Simulation summary

monoclinic Co4B3 (space group C2/c, monoclinic)
functional: DFT (PBEsol)
remark: doubtful: it includes the strain energy of another functional's geometry
E_f: -0.32 eV/atom

orthorhombic InAuO (space group Cmme, orthorhombic), (001) plane strained biaxially by -1.5%
functional: DFT (PBE)
volume per atom: 21.5 Å3/atom

ZrN (space group Fm-3m), on the lattice of NbN
functional: r2SCAN meta-GGA
density of states within about 0.2 eV of the Fermi energy: 0.286 states/eV per atom
Fermi-surface average of vF: 11.46 10⁵ m/s

monoclinic YGa3Al4N8 (space group Pm, monoclinic)
functional: HSE06@PBE
calculated smallest valence-to-conduction band gap at the same k-point: 3.873 eV

rhombohedral Al4C3, (0001) plane strained biaxially by +4.5%
functional: PET-MAD-S 1.6+D3(BJ) (machine-learned potential)
strain energy per atom: 53.29 meV/atom
average in-plane stress (tensile positive): 15.29 GPa

PtTe2 (space group P-3m1)
functional: DFT (PBE)
density of states within about 0.2 eV of the Fermi energy: 0.420 states/eV per atom
Fermi-surface average of vF: 5.959 10⁵ m/s

orthorhombic MgPbHfTiO6 (space group Amm2, orthorhombic), under 6 GPa
functional: optB88-vdW
electron band mass: 0.91 m_0

rhombohedral NbSbBr (space group R3m, rhombohedral), in the NbSbCl lattice
functional: PBE+D3(BJ)
density of states within about 0.2 eV of the Fermi energy: 0.533 states/eV per atom
Fermi-surface average of vF: 4.200 10⁵ m/s